Calculated properties

PBEsol predicts that the (001) face of silicon after addition of 1 oxygen, 1 silicon and 1 hydrogen atoms (structure no. 525789) has an energy from the start of -1.56 eV.